DFT results

Crystal	Case	Functional	Remark	d_min(H_ads-Zn_surf) [Å]	Largest Ge-H bond length change, adsorbed minus free molecule [Å]
GeH4 on the unpassivated (10-10) face of wurtzite ZnO	0.75 intact molecules per nm²	r²SCAN+rVV10	at best metastable, as a reacted form is lower in r2SCAN+rVV10	2.04	0.026